Simulation summary

[r2SCAN+rVV10] α-cristobalite SiO2(101) surface with 4.9 single silanol groups per nm², band of the O-H stretch of hydrogen-bonded OH bonded to Si (the higher in wavenumber of 2 such; one mode per cell) at the reacting site after the step Si-O-H* + HfCl4 → Si-O-HfCl3* + HCl (earlier: SiCl4 binds at O-H and loses Cl as HCl, then H2O replaces the grafted group's Cl with OH, releasing HCl (three times)), cell area 1.6 nm² (remark: not checked against measurements; the product may have lower forms): infrared intensity (per cell, field normal to the surface) = 130 km/mol